[r²SCAN] metal-insulator-metal stack (amorphous HfO2, TaN(001) electrodes, O excess of 4.8 atoms/nm²), N atom (bonded to 6 Ta at 2.15 to 2.28 Å; 4.4 Å into the electrode from the electrode's outer plane) in a stack (remark: one small model of the interface; the stack has a lower, rebuilt form): ground-state atoms-in-molecules (AIM) charge on N = -1.84 e